NaNbSe2 [P63/mmc], +1.2% biaxial strain in the (0001) plane by DFT-LDA => calculated E<sub>g</sub> 0.42 eV
LaYLu<sub>2</sub>O<sub>6</sub> [No. 155], with the lattice vectors of LaYSc<sub>2</sub>O<sub>6</sub> by hybrid DFT (HSE06) => calculated E<sub>g</sub> 5.92 eV
NbVC [No. 156], (11-20) biaxial strain, ε = +1.5% by DFT (PBEsol) => relative change in the (11-20) interplanar spacing -0.893 %
KOsCa<sub>2</sub>O<sub>6</sub> [No. 225] by DFT (r2SCAN) => calculated E<sub>g</sub> 0.00 eV
ordered Ba<sub>0.5</sub>Sr<sub>0.5</sub>Hf<sub>0.5</sub>Ti<sub>0.5</sub>O<sub>3</sub> [No. 129] by hybrid DFT (HSE06) => calculated E<sub>g</sub> 3.33 eV
HfTi<sub>2</sub>V<sub>3</sub>N<sub>6</sub> [No. 12], +1% [001] uniaxial strain by PET-OMAD-S (machine-learned potential) => energy difference ΔE with respect to the unstrained lattice 1.313 meV atom⁻¹, uniaxial stress σ (positive in tension) 4.474 GPa
VTaO4 [P-4m2] by DFT (PBE) (remark: doubtful: it includes the strain energy of another functional's geometry) => ΔE<sub>f</sub> -2.44 eV/atom
α-SnO [No. 129], (001) biaxial strain, ε = +1% by PBE+D3(BJ) => lattice parameter along the a axis 3.876 Å, cell length c 4.714 Å, ρ<sub>calc</sub> 6.317 g cm⁻³, average nearest-neighbor distance 2.253 Å, shortest O–neighbor distance in the first coordination shell 2.253 Å, distance from O to its farthest first-shell neighbor 2.253 Å [experiment: unstrained SnO (P4/nmm): density = 6.3 g/cm³; unstrained SnO (litharge type (B10), P4/nmm): a = 3.802, c = 4.836 Å (299 K)]
HfO<sub>2</sub> [No. 137], -3.6% biaxial strain in (100), no Poisson relaxation by GLLB-SC (remark: doubtful) => hole conductivity effective mass (directional harmonic mean) 1.301 m₀
ordered CdS<sub>0.6</sub>Se<sub>0.4</sub> [No. 8], (001) biaxial strain, ε = +3% by DFT (r2SCAN) => m<sub>e</sub>* 0.12 m₀
HfTiC2 [Pmmn] by DFT (PBEsol) => mean density of states in a window of roughly ±0.2 eV centred on E<sub>F</sub> 0.152 states/eV per atom
NaLiMg2Pd2H6 [P-3m1] by DFT (PBE) => V/N 11.8 A^3/atom
ordered In<sub>0.5</sub>Ga<sub>0.5</sub>Sb<sub>0.5</sub>As<sub>0.5</sub> [No. 156] by DFT-LDA => mean density of states in a window of roughly ±0.2 eV centred on E<sub>F</sub> 0.120 states/eV per atom
Pd<sub>4</sub>Se [No. 114], (001) biaxial strain, ε = +1% by DFT (PBEsol) => V/N 15.5 A^3/atom
Sn<sub>4</sub>Si<sub>4</sub>C<sub>5</sub>Ge<sub>3</sub> [No. 156] by PET-OMat-S (machine-learned potential) (remark: doubtful: it includes the strain energy of another functional's geometry) => ΔE<sub>f</sub> 0.37 eV/atom
ZrTaNb<sub>4</sub>N<sub>6</sub> [No. 12], under an applied pressure of 5 GPa by r2SCAN+rVV10 => mean density of states in a window of roughly ±0.4 eV centred on E<sub>F</sub> 0.288 states/eV per atom
ordered In<sub>0.25</sub>Ga<sub>0.5</sub>Al<sub>0.25</sub>P [No. 38], (100) biaxial strain, ε = -1% by DFT (PBEsol) => static dielectric constant κ 12.5
Sc2Al3BN6 [P3m1] by DFT (PBE) => hole conductivity effective mass (directional harmonic mean) 1.397 m₀
ScBiFe<sub>2</sub>O<sub>6</sub> [No. 146], ferromagnetic by DFT (PBE) => maximum site-projected spin moment 3.689 μB
Au5Al [R32] by DFT (PBEsol) => V/N 16.6 A^3/atom
Au<sub>3</sub>Sb<sub>2</sub>Sn [No. 65] by DFT (r2SCAN) (remark: doubtful: it includes the strain energy of another functional's geometry) => ΔE<sub>f</sub> 0.05 eV/atom
NaLaTi<sub>2</sub>O<sub>6</sub> [No. 123] by DFT (PBE) => V/N 11.9 A^3/atom
Zr<sub>3</sub>Co<sub>3</sub>GeSi<sub>2</sub> [No. 174] by SevenNet-l3i5 (machine-learned potential) => single-crystal elastic constant C44 80.33 GPa, polycrystalline Poisson's ratio ν (Hill average) 0.343, longitudinal sound velocity v<sub>l</sub> (polycrystalline) 5.850 km/s, transverse elastic wave velocity in the polycrystal 2.862 km/s, elastic-constant Debye temperature T<sub>D</sub> 387.6 K
ordered Sc<sub>0.4</sub>In<sub>0.4</sub>Ga<sub>0.2</sub>N [No. 8] by MS2 => calculated E<sub>g</sub> 1.84 eV